crystal & space group & system & method & remark & result \\
\hline
deformation-type (intrinsic) stacking fault on (111) in a random fcc Au$_{0.75}$Pt$_{0.25}$ alloy & - & without segregation & DFT (r2SCAN) & this method missed its lab check & fault energy γ 87.3 mJ/m² \\
GaSb & F$\bar{4}$3m & intrinsic stacking fault (ISF) on (111), with 10×10²⁰ free holes per cm³ & LDA on r²SCAN geometries & not checked against measurements & planar fault energy 44.9 mJ/m² \\
Ti & P6$_{3}$/mmc & I3 (T2) fault on the (0001) plane & LDA on r²SCAN geometries & not checked against measurements & planar fault energy 415 mJ/m² \\
SiC & F-43m & antiphase boundary on (112), after sliding sideways from the ideal structure, mean of two inequivalent boundaries & DFT (r2SCAN) & not checked against measurements; the two boundaries charge each other, so it depends on their spacing & planar fault energy 2773 mJ/m² \\